Simulation summary

Q: What does DFT-PBEsol give for Zr5Tl in Cmmm?
A: The N(E) within ~0.2 eV of E_F is 1.140 states/eV per atom.

Q: What does DFT-PBEsol give for In5CN4 in I4/m?
A: The N(E) within ~0.2 eV of E_F is 0.461 states/eV per atom.

Q: What does DFT-r2SCAN give for LuScSi in I4/mmm (-3% (001) biaxial strain, out-of-plane dimension fixed)?
A: The N(E) within ~0.2 eV of E_F is 1.014 states/eV per atom and the average in-plane stress (σ_xx + σ_yy)/2 (tensile > 0) is -6.225 GPa.

Task: estimate the DFT-PBEsol result for FeCoPd6 in P4/mmm (ε_biax = -1.5% in the (001) plane).
Answer: N(E) within ~0.2 eV of E_F 1.305 states/eV per atom, near-E_F spin polarization -62.41 %, max. atomic spin moment m_s 3.184 Bohr magnetons, MCA energy (positive for easy-axis anisotropy) -0.006 meV/atom, volumetric magnetocrystalline anisotropy K_mc (positive for easy axis, negative for easy plane) -0.074 MJ/m³ and orbital magnetic moment of the most magnetic element 0.072 Bohr magnetons

Task: estimate the MS2 result for Hf2RhAu3 in P4mm.
Answer: N(E) within ~0.2 eV of E_F 0.444 states/eV per atom

Q: What does BLYP give for Hf2Ir2Co2InPb in P-4m2?
A: The N(E) within ~0.2 eV of E_F is 1.145 states/eV per atom and the max. atomic spin moment m_s is 0.000 Bohr magnetons.

Task: estimate the DFT-PBEsol result for Mo3Mg in Pm-3n (same cell size and shape as Mo3Zn).
Answer: N(E) within ~0.2 eV of E_F 0.779 states/eV per atom, isotropic shear modulus μ (Hill approximation) 105.9 GPa, aggregate Young's modulus Y (VRH) 278.7 GPa, stiffness matrix element C11 461.0 GPa, stiffness matrix element C12 148.3 GPa and stiffness matrix element C44 81.20 GPa

Task: estimate the WC result for WCuAl in Imma.
Answer: N(E) within ~0.2 eV of E_F 0.319 states/eV per atom

Q: What does DFT-HSE06 give for Hf2Zr2C3O in R-3m (at 10 gigapascals)?
A: The N(E) within ~0.2 eV of E_F is 0.226 states/eV per atom.

Q: What does DFT-r2SCAN give for BaV2PbO6 in P4/mmm?
A: The N(E) within ~0.2 eV of E_F is 0.318 states/eV per atom, the near-E_F spin polarization is 99.68 % and the max. atomic spin moment m_s is 1.071 Bohr magnetons.

Task: estimate the DFT-HSE06 result for Mo5Ir in Amm2.
Answer: N(E) within ~0.2 eV of E_F 0.775 states/eV per atom

Q: What does DFT (LDA) give for Ag9Li in Pmmm (remark: doubtful: the k-mesh, or the interpolation on it, may be too coarse)?
A: The N(E) within ~0.2 eV of E_F is 0.274 states/eV per atom.

Q: What does OFR2 give for Ti3CoIr2Si3 in P3m1?
A: The N(E) within ~0.2 eV of E_F is 0.689 states/eV per atom.

Q: What does DFT-HSE06 give for Ta7In in Cmmm?
A: The N(E) within ~0.2 eV of E_F is 0.581 states/eV per atom.

Task: estimate the DFT (LDA) result for Co4Pt5Cu in P4/mmm (ε_biax = +2% in the (001) plane).
Answer: N(E) within ~0.2 eV of E_F 1.114 states/eV per atom, near-E_F spin polarization -55.92 %, max. atomic spin moment m_s 1.867 Bohr magnetons, MCA energy (positive for easy-axis anisotropy) 0.445 meV/atom, volumetric magnetocrystalline anisotropy K_mc (positive for easy axis, negative for easy plane) 5.542 MJ/m³ and orbital magnetic moment of the most magnetic element 0.082 Bohr magnetons

Task: estimate the rev-vdW-DF2 result for SnPTe3 in P2_1/m (same cell size and shape as SnAsTe3).
Answer: N(E) within ~0.2 eV of E_F 0.460 states/eV per atom

Q: What does DFT-PBEsol give for Pt2Ni2AgRu3 in I4mm?
A: The N(E) within ~0.2 eV of E_F is 1.519 states/eV per atom.

Q: What does vdW-DF-cx give for AgAuGaBO4 in I-4?
A: The N(E) within ~0.2 eV of E_F is 0.367 states/eV per atom.

Q: What does BEEF-vdW give for Mg4PdAg2 in R-3m?
A: The N(E) within ~0.2 eV of E_F is 0.372 states/eV per atom.

Q: What does DFT-PBEsol give for CoAu2Al2 in I4/mmm?
A: The N(E) within ~0.2 eV of E_F is 0.937 states/eV per atom, the near-E_F spin polarization is -60.85 % and the max. atomic spin moment m_s is 1.757 Bohr magnetons.

Task: estimate the rVV10 result for HfFe2Al in Fm-3m.
Answer: N(E) within ~0.2 eV of E_F 1.084 states/eV per atom, mean Fermi velocity ⟨v_F⟩ 1.962 10⁵ m/s, near-E_F spin polarization -73.93 % and max. atomic spin moment m_s 0.520 Bohr magnetons

Task: estimate the MS-PBEl result for Au2Cu3NiGa2 in Amm2 (same cell size and shape as Au2Cu3NiSn2).
Answer: N(E) within ~0.2 eV of E_F 0.426 states/eV per atom

Task: estimate the DFT-PBEsol result for In3AlN2P2 in Cm (on the lattice of In3AlN2As2).
Answer: N(E) within ~0.2 eV of E_F 0.119 states/eV per atom

Task: estimate the DFT-HSE06 result for ordered AlAs0.4Sb0.6 in R-3m (+2% uniaxial strain parallel to [0001]).
Answer: N(E) within ~0.2 eV of E_F 0.317 states/eV per atom

Q: What does DFT-PBEsol give for L10 NbIr (-2% uniaxial strain parallel to [001])?
A: The N(E) within ~0.2 eV of E_F is 0.780 states/eV per atom, the mean Fermi velocity ⟨v_F⟩ is 6.282 10⁵ m/s and the σ_uniaxial (tensile > 0) is -7.202 GPa.

Task: estimate the DFT-PBEsol result for ScTiPd6 in P4/mmm (+2% biaxial strain in the (001) plane) (remark: doubtful).
Answer: N(E) within ~0.2 eV of E_F 0.464 states/eV per atom

Task: estimate the HISS result for SiTe2 (silicon ditelluride) in P6_3/mmc (remark: doubtful).
Answer: N(E) within ~0.2 eV of E_F 0.481 states/eV per atom

Q: What does DFT-r2SCAN give for Hf2IrSi2 in P4/mbm ([100]–[001] shear strain: +1.5%)?
A: The N(E) within ~0.2 eV of E_F is 0.376 states/eV per atom, the E_strained − E_unstrained is 1.513 meV/atom and the shearing stress is 1.988 GPa.

Task: estimate the DFT-HSE06 result for infinite-layer CaFeO2 in P4/mmm (at 4 gigapascals) (remark: doubtful).
Answer: N(E) within ~0.2 eV of E_F 0.027 states/eV per atom

Q: What does DFT (LDA) give for ZrPd2Ga in Fm-3m?
A: The N(E) within ~0.2 eV of E_F is 0.655 states/eV per atom and the mean Fermi velocity ⟨v_F⟩ is 4.069 10⁵ m/s.

Task: estimate the DFT (LDA) result for Ag5Au2 in I4/mmm (-1% biaxial strain in the (100) plane) (remark: doubtful: the k-mesh, or the interpolation on it, may be too coarse).
Answer: N(E) within ~0.2 eV of E_F 0.238 states/eV per atom

Q: What does WC give for Ca2VO4 in I4/mmm?
A: The N(E) within ~0.2 eV of E_F is 0.295 states/eV per atom, the near-E_F spin polarization is 83.24 % and the max. atomic spin moment m_s is 0.704 Bohr magnetons.